When an O atom (bonded to 2 In and 1 Ga; 3.41 Å from the defect) at interstitial H (charge -1; as a hydroxyl; nearest metals In at 2.7 Å, In at 2.8 Å, In at 2.8 Å, Ga at 2.8 Å and Ga at 2.9 Å) in low-density amorphous InGaZnO<sub>4</sub> (4.75 g/cm³) is calculated with LAK on r2SCAN geometries (remark: such values missed their lab check; a learned potential made the glass; it may ionize in a larger cell; metals trap two of the electrons, and in HSE06 such forms are almost never as stable as charge +1; includes a lasting rearrangement of the glass; the sign means little, as η is near 1), the ¹⁷O QCC (C_Q) is 3.86 MHz.